DFT results

With r²SCAN+U, we obtain for rhombohedral Ni₄MgO₈ in R3m a modulus of rigidity of 61 GPa and a Young's modulus E of 160 GPa.